crystal	space group	case	method	remark	result
hexagonal La2O3	P-3m1	-	r²SCAN	doubtful	hole eff. mass (directional harmonic avg.) 1.554 m_e
Cd1 S4 Sc2	Ama2	-	LDA	-	hole eff. mass (directional harmonic avg.) 0.590 m_e; total energy with respect to the I-4-ordered phase -103.5 meV atom⁻¹
Al2 Ga1 N4 Y1	C2/m	uniaxially strained by +1% along [100]	LDA	-	hole eff. mass (directional harmonic avg.) 0.477 m_e; E(ε) − E(0) 1.315 meV atom⁻¹; uniaxial stress (+ tensile, − compressive) 4.252 GPa
Cs2NaAlCl6	Fm-3m	-	PBE	doubtful	hole eff. mass (directional harmonic avg.) 1.892 m_e
Lu1 Nb1 O8 Si2	I-4m2	-	PBEsol	doubtful	hole eff. mass (directional harmonic avg.) 2.283 m_e
Cd1 Mn1 Te2	P3m1	-	PBE	not the ground state	hole eff. mass (directional harmonic avg.) 0.186 m_e; largest atomic spin magnetic moment 4.200 μ_B
ordered PbZr0.5Ti0.5O3	Amm2	+2.25% isotropic strain within the (001) plane	PBEsol	-	hole eff. mass (directional harmonic avg.) 0.600 m_e; E(ε) − E(0) 8.574 meV atom⁻¹; mean in-plane normal stress in the tension-positive convention 4.787 GPa
ordered Sr0.75Ca0.25Se	Cmmm	-	r²SCAN	-	hole eff. mass (directional harmonic avg.) 0.458 m_e
Al1 In1 O3	P6_3/mmc	+1.5% isotropic strain within the (0001) plane	PBEsol	-	hole eff. mass (directional harmonic avg.) 1.384 m_e; E(ε) − E(0) 4.575 meV atom⁻¹; mean in-plane normal stress in the tension-positive convention 4.583 GPa
Hf1 O9 Pb3 Zr2	P3m1	-	LDA	-	hole eff. mass (directional harmonic avg.) 0.895 m_e
ordered Sn0.75Ge0.25S2	-	nanosheet, +3% uniaxial strain along the shortest lattice vector	PW91	-	hole eff. mass (directional harmonic avg.) 0.579 m_e
ordered Ga0.5Al0.5N	C2	-	RPBE	-	hole eff. mass (directional harmonic avg.) 0.475 m_e
GeSn2N4	P21/m	-	AM05	doubtful	hole eff. mass (directional harmonic avg.) 4.308 m_e
Cu4 O1 S1	P-43m	-	revPBE	-	hole eff. mass (directional harmonic avg.) 0.363 m_e
Sc2InN3	P-3m1	-	WC	-	hole eff. mass (directional harmonic avg.) 0.406 m_e
La1 Lu1 O6 Y2	Pm	-	LAK	-	hole eff. mass (directional harmonic avg.) 1.224 m_e